| crystal | case | functional | remark | result |
|---|---|---|---|---|
| a-InGaZnO$_{4}$ (low density, 5.53 g/cc) | Zn atom (bonded to 4 O; 2.47 Å from the defect) at an O vacancy holding one H (charge -1; as H on metal; the missing O was bonded to 1 Ga and 2 Zn; nearest metals Zn at 1.8 Å, Zn at 2.5 Å, Ga at 2.7 Å, Zn at 3.4 Å and Ga at 3.8 Å) | HSE06 on r²SCAN geometries | such values missed their lab check; a learned potential made the glass; metals trap two of the electrons, and in HSE06 such forms are almost never as stable as charge +1 | ⁶⁷Zn C_Q -36.9 MHz |
| amorphous In-Zn oxide (In:Zn = 1:3) | Zn atom (bonded to 5 O; 2.57 Å from the defect) at interstitial H (charge +1; as a hydroxyl; nearest metals Zn at 2.3 Å, Zn at 2.4 Å, Zn at 2.4 Å, Zn at 2.6 Å and Zn at 2.6 Å) | r²SCAN | such values missed their lab check; a learned potential made the glass | ⁶⁷Zn C_Q -26.4 MHz; η (EFG) 0.84 |